Simulation summary

TiPdAu3 in Cm
functional: r2SCAN
theoretical density: 15.15 g/cc
formation energy ΔEcp relative to the most competing phases: -39 meV/atom
cohesive energy Ec: 4.24 eV/atom
density of states at the Fermi level: 0.34 per eV per atom

Co3Rh5 in R-3m, #166
functional: r2SCAN
shear modulus: 114 GPa
Young modulus: 295 GPa

CdMoTe2 in Cm, #8
functional: PET-MAD, harmonic, on a structure that the potential relaxed and DFT didn't
wavenumber of the lowest-lying q = 0 optical phonon computed with an ML potential (negative for an unstable mode): 0 1/cm
ω_max(Γ) (MLIP, no LO-TO splitting): 218 1/cm
MLIP-predicted frequency of the softest cell-doubling mode (negative for an unstable mode): -1 1/cm
MLIP maximum phonon frequency: 227 1/cm

Sb2Si3S6 in P-1, #2
functional: a fit to the RPA's screening (on r²SCAN's bands)
reciprocal screening length: 1.16 Å⁻¹

CHBNF3 in Pnma, #62
functional: HSE06+D3
calculated direct gap Eg^dir: 9.15 eV
theoretical density: 1.81 g/cc
formation energy ΔEcp relative to the most competing phases: 233 meV/atom

KFeTe2 in I-42d, #122
functional: r²SCAN+rVV10
bulk modulus: 20 GPa

alpha-NbO2 (100)
functional: r2SCAN
WF: 3.89 eV

Al2Si in P-3m1, #164
functional: r2SCAN
theoretical density: 3.00 g/cc
formation energy ΔEcp relative to the most competing phases: 211 meV/atom
cohesive energy Ec: 3.74 eV/atom
density of states at the Fermi level: 0.37 per eV per atom

ZnPd2SiO5 in P2221
functional: r2SCAN
enthalpy of formation: -1.58 eV/atom

SrCa2CuFe2O7 in P4/mmm, #123
functional: r²SCAN+U
magnetic moment per atom: 0.00 Bohr magnetons per atom

In2VAsSe6 in Pc
functional: r²SCAN+rVV10
mean atomic volume: 25.3 Å³/atom

SrMn2Co2Al2Ge2 in P4mm, #99
functional: r2SCAN
enthalpy of formation: -0.36 eV/atom

LaRhSe in P213, #198
functional: r²SCAN+rVV10
mean atomic volume: 22.7 Å³/atom

BaSrCu2S3 in C2
functional: r2SCAN
mean atomic volume: 22.7 Å³/atom

WNi3P5 in Imm2, #44
functional: r²SCAN+rVV10
mean atomic volume: 13.7 Å³/atom

Ca5MgFe4(CO2)2(CO3)12 in P-1
functional: r²SCAN+U
enthalpy of formation: -1.97 eV/atom

BaSnVN3 in P21/c, #14
functional: r2SCAN
mean atomic volume: 17.6 Å³/atom

LiRuGe in Cmcm, #63
functional: linear response in r²SCAN
λep (r2SCAN): 0.27

Sr5Sb4 in Cmce, #64, NSP calculation
functional: r2SCAN
enthalpy of formation: -1.25 eV/atom

B5O3N3 in Cc
functional: r2SCAN
theoretical density: 2.21 g/cc
formation energy ΔEcp relative to the most competing phases: 29 meV/atom
cohesive energy Ec: 6.77 eV/atom

KBaRuH6 in I-4m2
functional: r2SCAN
theoretical density: 3.57 g/cc
formation energy ΔEcp relative to the most competing phases: 105 meV/atom
cohesive energy Ec: 2.95 eV/atom

Zn3Ta2O8 in C2/c, #15
functional: r2SCAN
bulk modulus: 133 GPa

CoCuGa2 in Fm-3m, #225
functional: r2SCAN
calculated band-gap energy: 0.00 eV

Ba2Fe3O7 in R3m, #160
functional: r2SCAN
bulk modulus: 41 GPa

NaCaSb in F-43m, #216
functional: HSE06
calculated direct gap Eg^dir: 2.47 eV

Sr3Sn2S7 (201) in Pbam, #55
functional: r²SCAN+rVV10
surface energy γ: 0.71 J m⁻²

Ba3InBi3 in Cmcm, #63, NSP calculation
functional: r2SCAN
calculated band-gap energy: 0.55 eV

Cr6CN3 in R3, #146
functional: r2SCAN
magnetic moment per atom: 0.00 Bohr magnetons per atom

Bi2PoTe2 in C2/m, #12
functional: G₀W₀@HSE06 with spin-orbit coupling
E_inv (G0W0, negative for inverted bands): -0.44 eV
G0W0 class margin: 0.44 eV
lasting inversion energy from one-shot GW: -0.44 eV

Ga6Se in Pbcm
functional: r2SCAN
theoretical density: 4.80 g/cc
formation energy ΔEcp relative to the most competing phases: 57 meV/atom
cohesive energy Ec: 2.94 eV/atom

Ta3Sb4 in C2/m, #12
functional: r²SCAN+rVV10
theoretical density: 11.42 g/cc
formation energy ΔEcp relative to the most competing phases: 49 meV/atom
cohesive energy Ec: 5.33 eV/atom
density of states at the Fermi level: 0.27 per eV per atom

KAu2As in I-42d, #122
functional: r²SCAN+rVV10
theoretical density: 6.81 g/cc
formation energy ΔEcp relative to the most competing phases: 120 meV/atom
cohesive energy Ec: 3.15 eV/atom